Computed values

We ran r²SCAN+rVV10 on a surface Cu atom (bonded to 9 Cu, and to Si of the adsorbate; level with the adsorbate-free surface's top heavy atom; one of 2 alike) beside reacted SiH3(OH) (split into H3OSi (on Cu) and H (on Cu)) on clean Cu(111) surface (surface coverage 1.14 nm⁻²) (remark: other products may be lower) and found that its shortest bond length Cu-Cu is 2.48 Å, its longest bond length Cu-Cu is 2.57 Å and its bond length Cu-Si (to the adsorbate) is 2.47 Å.